At the r2SCAN+SOC level, the (100) surface of Ti2IrGe2 (space group P4/mnc) (6.4 Å film) shows an electron work function of 3.88 eV.

According to PBEsol, the (10-10) surface plane of Sc-Co-Al compound Sc2Co3Al (space group P63/mmc, No. 194) (d_slab = 4.3 Å) has an electron work function of 3.33 eV.

According to LDA, the (10-11) surface of Be2Zr (space group P6/mmm) (9.2 Å film) (remark: doubtful: the cells may differ in a second way, such as a distortion that only some of them made, so their differences needn't come from the stated change) has an electron work function of 3.81 eV.

According to WC, a thin (100)-oriented layer of Pt-Ni compound Pt3Ni (approx. thickness 8 Å, Co instead of the outermost Ni) has an electron work function of 5.45 eV.

At the HSE06 level, a thin (11-20)-oriented layer of HfN (hafnium nitride) (approx. thickness 8 Å, Zr instead of the outermost Hf) shows an electron work function of 3.31 eV.

At the r2SCAN level, the (10-10) surface plane of MnCoGe (manganese cobalt germanide) (space group P63/mmc, No. 194) (d_slab = 7.0 Å) (remark: doubtful) shows an electron work function of 4.69 eV.

According to vdW-DF3-opt1, the (100) surface plane of Ti-Co-Cu compound Ti2Co2Cu (space group P4/mbm, No. 127) (d_slab = 13.3 Å) has an electron work function of 4.04 eV.

According to HSE06, the (10-10) surface of WCo4Al (space group P-3m1) (4.0 Å film) has an electron work function of 4.40 eV.

At the r2SCAN+SOC level, a Bi-on-Se substitution (Bi_Se) (site 2 of 3) in a sheet of NiTa2Se6 (nickel tantalum selenide) (1 out of 18) (remark: doubtful) shows an electron work function of 5.01 eV.

At the BLYP level, the (001) surface plane of ScHf4N4 (scandium hafnium nitride) (space group I4/m, No. 87) (d_slab = 4.5 Å) shows an electron work function of 1.80 eV.

At the r2SCAN+SOC level, the (001) surface of MgAgF4 (space group P21/c) (5.4 Å film) shows an electron work function of 7.10 eV.

According to r2SCAN+rVV10, the (0001) surface plane of Mg-Ni-Cu compound MgNi2Cu3 (space group R-3m, No. 166) (d_slab = 6.3 Å) has an electron work function of 4.40 eV.

According to PBEsol, the (001) surface plane of La-Ni-Au compound LaNiAu2 (space group Cmcm, No. 63) (d_slab = 15.0 Å) has an electron work function of 4.45 eV.

At the HISS level, the (100) surface plane of Sr-Ni compound Sr2Ni3 (space group Immm, No. 71) (d_slab = 8.4 Å) shows an electron work function of 2.61 eV.

At the mBEEF level, the (0001) surface of MoIr3 (space group P63/mmc) (4.4 Å film) shows an electron work function of 5.37 eV.

According to r2SCAN+SOC, the (10-10) surface plane of Nb-Rh-Al compound Nb2RhAl3 (space group P63/mmc, No. 194) (d_slab = 4.5 Å) has an electron work function of 3.87 eV.